DFT results

We ran r2SCAN on a germanium atom occupying a gallium lattice site next to fluorine in an interstitial position (Ge$_{\mathrm{Ga}}$–F$_{\mathrm{i}}$) in wurtzite gallium nitride (charge 0, Cs symmetry, local vibrational mode: the 5th highest of 8 found about its light atoms, mostly of atoms other than the defect's F, in a phonon gap) (remark: further local modes may be missing) and found that its normalized kinetic energy distribution (KED) weight in the mode for a neighboring N atom 2.30 Å away from the defect's F is 0.03.